Calculated properties

r2SCAN run on Sr7ZnAl16Si16O64 (space group P1, No. 1) finished: net magnetic moment = 0.0 μB/atom
r2SCAN run on Zn2SiO4-III finished: net magnetic moment = 0.0 μB/atom
r²SCAN+rVV10 run on LiGa3As2Te2 (space group P-4m2) finished: net magnetic moment = 0.0 μB/atom
r2SCAN run on Zr5Sb3N (space group P63/mcm) finished: net magnetic moment = 0.0 μB/atom
r2SCAN run on Y4Pd12P (space group Im-3m, No. 229) finished: net magnetic moment = 0.0 μB/atom
r2SCAN run on Zr2Cu (space group I4/mmm, No. 139) finished: net magnetic moment = 0.0 μB/atom
r²SCAN+rVV10 run on Ca8N5 (space group F-43m, No. 216) (remark: the magnetic order is undecided) finished: net magnetic moment = 0.1 μB/atom
r2SCAN run on TlTiSbO6 (space group P312, No. 149) finished: net magnetic moment = 0.0 μB/atom
r²SCAN+rVV10 run on V4O5F7 (space group P1, No. 1) (remark: the magnetic order is undecided) finished: net magnetic moment = 0.2 μB/atom
r²SCAN+rVV10 run on SeOF2 (space group P21) finished: net magnetic moment = 0.0 μB/atom
HSE06+D3 run on BN (space group P63/mmc, No. 194) finished: net magnetic moment = 0.0 μB/atom
PBEsol run on Mg5Ta3N8 (space group R-3m, No. 166) finished: net magnetic moment = 0.0 μB/atom
r²SCAN+U run on Cr2F5 (space group C2/c, No. 15) finished: net magnetic moment = 0.0 μB/atom
r²SCAN+rVV10 run on CdAl2Se4 (space group Fd-3m, No. 227) finished: net magnetic moment = 0.0 μB/atom
r²SCAN+rVV10 run on Ca3Bi2O7 (space group Cmc21, No. 36) finished: net magnetic moment = 0.0 μB/atom
r2SCAN run on Tb2Ag2Zn15 (space group R-3m, No. 166) (remark: 4f moments left out) finished: net magnetic moment = 0.0 μB/atom
r2SCAN run on CaCuAs2 (space group Pnma, No. 62) finished: net magnetic moment = 0.0 μB/atom
PBEsol run on rocksalt NbC (space group Fm-3m, No. 225) finished: net magnetic moment = 0.0 μB/atom
r2SCAN run on MnZn5 (space group P-62m) (remark: the magnetic order is undecided) finished: net magnetic moment = 0.6 μB/atom
r2SCAN run on Mg4Al3Ru(HPO4)4(PO4)4·8H2O (space group P1, No. 1) (remark: the magnetic order is undecided) finished: net magnetic moment = 0.0 μB/atom
r2SCAN run on CaTb3Mn4O12 (space group Pm, No. 6) (remark: 4f moments left out) finished: net magnetic moment = 0.8 μB/atom
r²SCANh run on ordered Sr6Sn0.75Si0.25O8 (space group Pm-3m, No. 221) finished: net magnetic moment = 0.0 μB/atom
r2SCAN run on Fe19Si12O48 (space group P-1, No. 2) finished: net magnetic moment = 0.0 μB/atom
HSE06 run on Ca4Al6CrO16 (space group I-4, No. 82) finished: net magnetic moment = 0.0 μB/atom